Within harmonic transition-state theory on r2SCAN+rVV10//rev-vdW-DF2, the reaction HCOOH* → CHOH* + O* on Mo(110) precovered with 10.7 O per nm² (1.12 nm² cell) (remark: the same calculation in rev-vdW-DF2 missed its lab check on clean surfaces' barriers; the layer has a lower arrangement that the search missed; the barrier may be far too high, as the path may not begin at the reactant's lowest pose; counts from the reactant's rearranged layer; the top may be too high, as its layer is in a higher form than the reactant's; any barrier to entering the layer is left out) is found to have a log10 of the reactive uptake coefficient at 300 °C, excluding site blocking by the layer of -4.1.